{"formula": "amorphous Al2O3 with 7.2 OH groups/nm²", "case": "Cl atom (bonded to Si; Cl-Si 2.21 Å; one of 2 alike) of intact adsorbed Si2Cl6, surface concentration Γ = 0.90 nm⁻²", "xc": "r2SCAN+rVV10", "remark": "one small patch, and a learned potential made the glass; the surface is metastable, as it has a lower form; a bond of the surface opens", "z − z(top heavy atom of the adsorbate-free surface) [angstrom]": 2.4}